Computed values

| crystal | symmetry | theory | remark | result |
|---|---|---|---|---|
| Rh₃Ir₂Zn | P4/mmm | DFT (r2SCAN) | - | mean Bader charge (Rh) -0.07 e; mean Bader charge (Ir) -0.08 e; mean Bader charge (Zn) 0.38 e |
| La₂Pd₅Zn₂ | P4/mmm | DFT (r2SCAN) | - | mean Bader basin volume (La) 20.2 Å³; mean Bader basin volume (Pd) 19.8 Å³; mean Bader basin volume (Zn) 15.3 Å³ |
| Li₂Fe₃SbO₈ | P6₃mc | r2SCAN+U | - | energy of formation -1.85 eV/atom |
| Li₂GaH₅ | I4₁/amd | DFT (r2SCAN) | - | volume 10.4 Å³/atom |
| CsYTeSe | R3m | r2SCAN+rVV10 | - | mean electron mass 0.54 m_e |
| Zr₂Ta₃Rh | P6₃/mmc | DFT (r2SCAN) | - | energy of formation -0.30 eV/atom |
| LaSnSe | P4/nmm | r2SCAN+rVV10 | - | wavelength (dip in reflectance) 570 nm; reflectance (dip in reflectance) 30 % |
| Y₃Te₄ | C2/m | r2SCAN+rVV10 | metallic, and in good metals electrons carry most of the heat | bulk over shear modulus 1.48; longitudinal sound speed 3.74 km/s; transverse sound speed 2.23 km/s; mean sound speed 2.46 km/s; Debye temperature 230 K; minimum lattice thermal conductivity 0.45 W/(m K) |